Simulation summary

With PET-OMAD-S (machine-learned potential), we obtain for TaTiC2 (Pmmn) (remark: without LO-TO splitting) a highest zone-center phonon frequency of 674 cm⁻¹.
Calculations on CaAu2P (Cm) with PET-OMat-S (machine-learned potential) yield a bulk modulus of 73 GPa.
With GFN1-xTB (tight binding), we obtain for CGe5Si2 (Cmm2) (under 16 GPa) a volume of 17.6 Å³ per atom.
Calculations on AlCuRu2 (Fm-3m) with PBEsol yield a bulk modulus of 230 GPa.
With r2SCAN, we obtain for AgF6GaSn (P312) (under 10 GPa) a calculated band gap of 2.67 eV.
With PBEsol, we obtain for SrSnSeTe (Pmm2) a bulk modulus of 35 GPa.
With PET-OMAD-S (machine-learned potential), we obtain for In2Ga2PAs3 (P3m1) (+3.6% uniaxial strain along [0001], other dimensions held) (remark: without LO-TO splitting) a highest zone-center phonon frequency of 293 cm⁻¹.
Calculations on CsIO6Ti (P312) (biaxially strained by -3% in the (0001) plane) with r2SCAN yield a volume of 16.8 Å³ per atom.
With PBEsol, we obtain for As4Ca3P2Sr3 (P-62m) (lattice fixed to that of Ba3Sr3As4P2) a density of states within about 0.4 eV of the Fermi level of 0.147 states/eV per atom.
With r2SCAN+rVV10, we obtain for ClF5O2W2 (C2/m) a density of 6.359 g/cm³, a mean distance to the nearest neighbour of 1.934 Å, a lattice constant a of 5.796 Å, a lattice constant c of 5.760 Å, a β of the conventional cell of 95.73 ° and a mean distance from F to its nearest neighbour of 1.900 Å.
Calculations on Hf2NiPt (Amm2) with SevenNet-0 (machine-learned potential) (remark: without LO-TO splitting) yield a highest zone-center phonon frequency of 193 cm⁻¹.
Measurements on unstrained Si3N4 (γ, spinel, Fd-3m) find a band gap of 5.05 eV (direct). Calculations on β-silicon nitride (biaxially strained by +1.5% in the (0001) plane, cell otherwise fixed) with TPSSh yield a calculated smallest direct gap of 5.558 eV.
Calculations on CPbSi4 (Imm2) (-3.6% uniaxial deformation along [010]) with r2SCAN yield a calculated band gap of 0.00 eV.
With PET-MAD-S 1.6 (machine-learned potential), we obtain for BeCd3Te4 (Pmm2) a formation energy of -0.53 eV per atom.
With PET-OMat-S (machine-learned potential), we obtain for LaNiB2 (Amm2) a bulk modulus of 114 GPa.
With HSE06, we obtain for B2BaO6Pb (R-3) (biaxially strained by +3% in the (10-10) plane) a calculated band gap of 3.24 eV.